Computed values

hexagonal B2Ti (substrate: TiN(111)) was studied in r2SCAN, where its epitaxial strain on TiN(111) (best simple match) equals 1.1 %, its lattice mismatch strain on TiN(111) (best symmetry-preserving match) equals 1.1 %, its ε_misfit for the best simple lattice match to TiN(111) without symmetry breaking equals 1.1 % and its minimum matching area on TiN(111) within 2% lattice mismatch equals 8.00 Å².